{"compound": "YHBrI", "space_group": "P-3m1", "method": "r2SCAN+D3(BJ)", "elastic stiffness coefficient c13 [GPa]": 6.51, "elastic stiffness coefficient c33 [GPa]": 29.86, "elastic stiffness coefficient c44 [GPa]": 6.30, "isotropic Poisson ratio (VRH)": 0.247}